First-principles data

Crystal & Space group & Case & Method & Theoretical energy gap [eV] \\
\hline
monoclinic AlGa$_2$Li$_3$O$_6$ & C2/m & (100) surface, thickness t = 12.9 Å & PBE & 2.2 \\